Computed values

[PET-OMat-S (machine-learned potential)] Fe4Ir2GaSn (P-4m2) (remark: without LO-TO splitting): ω_max(Γ) = 244 1/cm
[PBEsol] tetragonal Rb2TiClBr5 (I4mm) (remark: without LO-TO splitting): ω_max(Γ) = 320 1/cm
[PBEsol] NiAs-type TiTe (P63/mmc) (remark: without LO-TO splitting): ω_max(Γ) = 245 1/cm
[PBEsol] cubic Rb2MgCaF6 (Fm-3m) (remark: without LO-TO splitting): ω_max(Γ) = 470 1/cm
[MACE-MPA-0 (machine-learned potential)] orthorhombic TcPt3O6 (Cmmm) (remark: without LO-TO splitting): ω_max(Γ) = 497 1/cm
[PET-OMat-S (machine-learned potential)] LiVPtZn (F-43m) (remark: without LO-TO splitting): ω_max(Γ) = 422 1/cm
[PET-OMAD-S (machine-learned potential)] tetragonal Pb2SnSiP4 (I-4) (remark: without LO-TO splitting): ω_max(Γ) = 463 1/cm
[PET-MAD-S 1.6 (machine-learned potential)] MgPbSeTe (Pmm2) (remark: without LO-TO splitting): ω_max(Γ) = 262 1/cm
[BEEF-vdW] tetragonal KHBr2 (I4/mcm) (remark: without LO-TO splitting): ω_max(Γ) = 747 1/cm
[PET-OMat-S+D3(BJ) (machine-learned potential)] C3H5N5 (P21/c), at 1 GPa (remark: without LO-TO splitting): ω_max(Γ) = 3094 1/cm
[PBEsol] cubic ZrMnCoSn (F-43m) (remark: without LO-TO splitting): ω_max(Γ) = 237 1/cm
[PET-OMAD-S (machine-learned potential)] monoclinic ordered Sb2S0.5Se2.5 (C2/m) (remark: without LO-TO splitting): ω_max(Γ) = 206 1/cm